Calculations on HCO(a) → CH(a) + O(a) on the Rh(111) surface with a preadsorbed oxygen density of 7.9 atoms/nm² (slab area 1.01 × 10⁻¹⁴ cm² per cell) with rev-vdW-DF2 (remark: the layer rearranges into a higher form than its reference, and a lower one may exist; the search may have missed a lower arrangement of the layer) yield a C-O distance in the transition state (breaking bond) of 1.92 Å, a magnitude of the transition state's imaginary frequency (rigid slab) of 485 cm-1, a net Bader charge on the adsorbate in the transition state of -0.67 e and a zero-point correction to the forward barrier of -0.05 eV.
Calculations on CH3NC(CH3)(O)NCH3* → Me-amd* + O* on the Ir(111) surface (Me-amd: N,N'-dimethylacetamidinate) with rev-vdW-DF2 yield a C-O distance in the transition state (breaking bond) of 1.80 Å, a magnitude of the transition state's imaginary frequency (rigid slab) of 438 cm-1, a net Bader charge on the adsorbate in the transition state of -0.74 e and a zero-point correction to the forward barrier of -0.01 eV.
Calculations on CH2C(C)C(C)CH2O(a) → CH2C(C)C(C)CH2(a) + O(a) on the Ru(0001) surface with a preadsorbed oxygen density of 11.8 atoms/nm² (slab area 1.02 × 10⁻¹⁴ cm² per cell) with rev-vdW-DF2 yield a C-O distance in the transition state (breaking bond) of 1.86 Å, a magnitude of the transition state's imaginary frequency (rigid slab) of 497 cm-1, a net Bader charge on the adsorbate in the transition state of -1.03 e and a zero-point correction to the forward barrier of -0.08 eV.
Calculations on the reaction CH3C(O)CHO* → CH3C(CH)O* + O* on Cu(111) with rev-vdW-DF2 yield a C-O distance in the transition state (breaking bond) of 2.05 Å, a magnitude of the transition state's imaginary frequency (rigid slab) of 367 cm-1, a net Bader charge on the adsorbate in the transition state of -1.20 e and a zero-point correction to the forward barrier of -0.06 eV.
With rev-vdW-DF2, we obtain for the reaction HCOOH* → HCO* + OH* on Mo(321) a C-O distance in the transition state (breaking bond) of 1.73 Å, a magnitude of the transition state's imaginary frequency (rigid slab) of 285 cm-1, a net Bader charge on the adsorbate in the transition state of -1.07 e and a zero-point correction to the forward barrier of -0.07 eV.